First-principles data

- C22H12O2 (P1, No. 1): r2SCAN+D3(BJ) computed smallest direct gap 1.547 eV